Computed values

1. monoclinic ZrO<sub>2</sub>, N<sub>i</sub>, charge -2, spin 1/2, about C1 symmetry, nucleus: Zr with 7 O at 2.10 to 2.44 Å and 1 N at 2.17 Å, 2.17 Å from the atom with the most spin: DFT-HSE06 (remark: this charge is never the stable one) ⁹¹Zr nuclear quadrupole coupling constant (NQCC) 26.5 MHz, η<sub>EFG</sub> 0.70, Voronoi spin population of the atom 0.006 electrons, s contribution to the site's PAW-sphere spin magnetisation -0.001 electrons, integrated d spin density inside the atomic PAW sphere 0.001 electrons, f-projected spin magnetization within the atom's PAW sphere 0.001 electrons